Computed values

homoepitaxial Pd(100) film grown at 480 K and 0.05 ML/s | PBE hop and exchange barriers with kinetic Monte Carlo | atoms entering the seed layer via the exchange mechanism: 0.0 %